Calculations on an O atom (bonded to 4 Ga; to 3 Ga without the defect; 2.59 Å from the defect) at an O vacancy holding two H (charge 0; as two H on metals; the missing O was bonded to 3 Ga; nearest metals Ga at 1.8 Å, Ga at 1.9 Å, Ga at 2.0 Å, Ga at 2.8 Å and Ga at 3.2 Å) in Ga2O3 with an amorphous structure with LAK on r2SCAN geometries (remark: such values missed their lab check; a learned potential made the glass) yield a quadrupole coupling C_Q of ¹⁷O of -3.87 MHz.
With r2SCAN, we obtain for interstitial Br in RhAl in Pm-3m (under 1 bar of Br2, if no compound forms) (remark: not checked against measurements; the small cell strains the interstitial, raising its energy) a log10 of the solubility in Br atoms per host atom (100 °C) of -132.7, a log10 of the solubility in Br atoms per host atom (400 °C) of -75.5 and a log10 of the solubility in Br atoms per host atom (800 °C) of -48.9.
Calculations on the C_Si-C_Si associate in diamond cubic Si in Fd-3m, #227 (net spin moment: 0 μB for charge 0, 1 μB for charge -1) with DD-r2SCAN (remark: the spin is unsure; may be a broken-symmetry spin state; the pair isn't bound at some charges; such values missed their lab check) yield an emission width at 0 K (electron capture at charge 0) of 0.10 eV and an emission width at 0 K (hole capture at charge -1) of 0.13 eV.
With PBEsol ΔSCF on r2SCAN+rVV10 geometries, we obtain for a surface Co atom (bonded to 9 Co, and to Ti of the adsorbate; 0.1 Å below the adsorbate-free surface's top heavy atom; one of 2 alike) beside the adsorbed product of the step TiCl3* → TiCl2* + Cl* (earlier: TiCl4 dissociates at its bond to Cl) on bare Co(0001) (coverage 1.19 per nm²) (remark: its lab check passed, but had no case like this; the product may have lower forms; about the mean of a spin-split line) a core-level Co 2p3/2 binding-energy shift (relative to the substrate's own line) of 0.06 eV.